We ran r²SCAN on the neutral Sc vacancy (VSc) (site 2 of 2) in LaLuSc2Se6 [#156] (supercell of 30 atoms) and found that its net spin moment of the cell is 2.938 μB and its largest spin moment on one atom is 0.308 μB.
When the neutral Al vacancy (VAl) in AlBrI2 [#8] (supercell of 36 atoms) is calculated with r2SCAN+D3(BJ) (remark: doubtful), the net spin moment of the cell is 0.328 μB and the largest spin moment on one atom is 0.041 μB.
We ran r²SCAN on Bi replacing Se (BiSe) in a sheet of Si2Se (site fraction 1/16) and found that its net spin moment of the cell is 1 μB and its largest spin moment on one atom is 0.321 μB.
When W substituting for In in InGaZnO4 [R3m] (1 in 4) is calculated with r²SCAN, the net spin moment of the cell is 2.906 μB and the largest spin moment on one atom is 1.650 μB.
When neutral P on the In site (PIn) (next to 4 As) in ordered InP0.125As0.75Sb0.125 [#42] (supercell of 32 atoms) is calculated with r²SCAN, the net spin moment of the cell is 0.000 μB and the largest spin moment on one atom is 0.000 μB.
We ran r2SCAN+D4 on Se replacing Cl (SeCl) in ZnN4H8Cl2 [#12] (site fraction 1/6) and found that its net spin moment of the cell is 1 μB and its largest spin moment on one atom is 0.583 μB.
We ran optB88-vdW on Sc replacing W (ScW) in ordered W0.5Mo0.5SSe [#31] (site fraction 1/4) (remark: doubtful: the moment doesn't fit the electron count, so bands are partly filled on this k-mesh) and found that its net spin moment of the cell is 0.875 μB and its largest spin moment on one atom is 0.174 μB.
We ran GGA-PBEsol on the neutral Sc vacancy (VSc) in Sc2MnTeO8 [#65] (supercell of 24 atoms) and found that its net spin moment of the cell is 2.956 μB and its largest spin moment on one atom is 1.793 μB.
When Se replacing S (SeS) (site 1 of 4) in CsCr5S8 [#12] (site fraction 1/16) is calculated with r2SCAN+rVV10 (remark: not the ground state), the net spin moment of the cell is 30 μB and the largest spin moment on one atom is 2.924 μB.
We ran r²SCAN on Au replacing Cd (AuCd) (site 2 of 2) in Mg3Cd2HgS6 [#8] (site fraction 1/6) and found that its net spin moment of the cell is 1 μB and its largest spin moment on one atom is 0.258 μB.
When Bi replacing Mg (BiMg) in MgAl2O4 spinel (site fraction 1/8) is calculated with optB88-vdW, the net spin moment of the cell is 0.999 μB and the largest spin moment on one atom is 0.296 μB.
When Ba replacing K (BaK) in KNaPH [#156] (site fraction 1/18) is calculated with LDA (remark: doubtful), the net spin moment of the cell is 0.002 μB and the largest spin moment on one atom is 0.000 μB.
When a neutral Cr vacancy in CrAg3S4 [I-42m] (32-atom cell) is calculated with HISS (remark: doubtful: the cells may be in different spin or electronic states, so their differences needn't come from the stated change), the net spin moment of the cell is 2 μB.
When S substituting for I in CsMgI3 [P63/mmc] (1 in 18) is calculated with PBEsol+SOC, the net spin moment of the cell is 0.970 μB, the largest spin moment on one atom is 0.404 μB and the largest orbital moment on one atom, in size is 0.016 μB.
We ran GGA-PBEsol on N replacing O (NO) (next to 3 Nb) in TaNbO5 [#11] (x_N = 5%) (remark: doubtful: the moment doesn't fit the electron count, so bands are partly filled on this k-mesh) and found that its net spin moment of the cell is 0.876 μB and its largest spin moment on one atom is 0.409 μB.
We ran r2SCAN+D4 on a neutral Ag vacancy in Cs2AgF5 [P4/mmm] (32-atom cell) (remark: doubtful) and found that its net spin moment of the cell is 3 μB.